Task: estimate the r2SCAN meta-GGA result for tetragonal intermetallic Y₅Ni₂Pt (I4/mcm).
Answer: saturation magnetization 0.067 T and spin polarization of the density of states at the Fermi level 19 %

Task: estimate the r2SCAN+rVV10 result for triclinic C₁₈H₃₆I₂₀N₄ (P1̄).
Answer: average Bader volume per C atom 7.8 Å^3, average Bader volume per H atom 6.3 Å^3, average Bader volume per N atom 7.9 Å^3 and average Bader volume per I atom 45.6 Å^3

Q: What does r2SCAN+rVV10 give for monoclinic Pb₂HgO₂Cl₂ (C2/m)?
A: The ratio of bulk to shear moduli (K/G) is 2.73, the longitudinal elastic wave velocity (vl) is 2.77 km s⁻¹, the transverse wave speed cT is 1.37 km s⁻¹, the average sound speed v_avg is 1.54 km s⁻¹, the Debye temperature θD is 165 K and the minimum lattice thermal conductivity κ_min is 0.40 W/m·K.

Q: What does r2SCAN meta-GGA give for orthorhombic ZrCr₂CP (Cmcm)?
A: The stiffness coefficient c44 is 107 GPa, the stiffness coefficient c55 is 132 GPa and the stiffness coefficient c66 is 84.1 GPa.

Q: What does r2SCAN meta-GGA give for rhombohedral intermetallic Ca₃PdZn₈ (R3̄m)?
A: The Ca-3d N(EF) per eV per Ca atom is 0.60, the Pd-4d N(EF) per eV per Pd atom is 0.16 and the Zn-3d N(EF) per eV per Zn atom is 0.008.

Task: estimate the r2SCAN+rVV10 shifted to the HSE06 gap result for monoclinic Rb₂PuBr₄F₂ (C2/m).
Answer: refractive index at 49° from [001] at a wavelength of 589 nm 1.71, RI at 589 nm (vibration direction 38° from a) 1.83 and index of refraction for b-polarized light (589 nm) 1.93

Task: estimate the r2SCAN shifted to the HSE06 gap result for monoclinic TlAsF₄ (C2).
Answer: photon energy at which the direct absorption coefficient reaches 1 μm⁻¹ 5.80 eV, theoretical energy difference ΔE (absorption onset minus band gap) 0.10 eV, photon energy at which the direct absorption coefficient reaches 10 μm⁻¹ 6.23 eV, optical absorption coefficient for vertical transitions at a wavelength of 589 nm 0.00 per μm and limiting efficiency of a 0.5-micrometre-thick solar cell based on the direct absorption spectrum 0.0 %

Task: estimate the r2SCAN+rVV10 shifted to the HSE06 gap result for monoclinic Ba₆AsP₂N (P2₁/c).
Answer: theoretical energy difference ΔE (absorption onset minus band gap) 0.34 eV, photon energy at which the direct absorption coefficient reaches 10 μm⁻¹ 2.17 eV, optical absorption coefficient for vertical transitions at a wavelength of 589 nm 7.2 per μm and limiting efficiency of a 0.5-micrometre-thick solar cell based on the direct absorption spectrum 23.7 %

Task: estimate the r2SCAN meta-GGA result for colusite Cu₁₃Ge₃WS₁₆.
Answer: mean net atomic charge of Cu from Bader analysis 0.56 e, mean net atomic charge of Ge from Bader analysis 1.35 e, mean net atomic charge of W from Bader analysis 1.49 e and mean net atomic charge of S from Bader analysis -0.80 e

Q: What does r2SCAN+rVV10 give for Ba2ZnPuS5 (Cmc21)?
A: The theoretical Eg (direct) is 0.88 eV and the theoretical band gap with SOC is 0.48 eV.

Q: What does r2SCAN meta-GGA give for CoSbS2 (R-3m)?
A: The per-atom electron population of the occupied S(3p) states is 4.5 and the sulfur 3p band centre (filled states only, Fermi level at zero) is -4.31 eV.

Q: What does r2SCAN meta-GGA give for CsCl-type HoZn?
A: The per-atom electron population of the occupied Ho(5d) states is 2.6, the holmium 5d band centre (filled states only, Fermi level at zero) is -1.87 eV, the per-atom electron population of the occupied Zn(3d) states is 9.9 and the zinc 3d band centre (filled states only, Fermi level at zero) is -7.25 eV.

Q: What does r2SCAN meta-GGA give for CaLa5Ga6 (Cmmm)?
A: The real part of the dielectric constant at a wavelength of 633 nm is -6.1 and the imaginary part of the relative permittivity at 633 nm is 30.

Task: estimate the r2SCAN meta-GGA result for orthorhombic Y₂CoSi₃ (yttrium cobalt silicide) (Fmmm).
Answer: mean atomic volume 18 Å3/atom

Q: What does r2SCAN+rVV10 give for monoclinic C₁₃H₁₀N₄S (C2/c)?
A: The bulk modulus K is 12 GPa.

Task: estimate the r2SCAN meta-GGA result for Ti2Zn3In3 (Pmmm).
Answer: zz component of the Ti electric-field-gradient tensor in its principal axis system -0.19 ×10²¹ V/m², titanium electric field gradient (EFG) asymmetry parameter 0.76, abs(CQ) for Ti 1.11 MHz and highest NQR transition frequency for Ti 0.224 MHz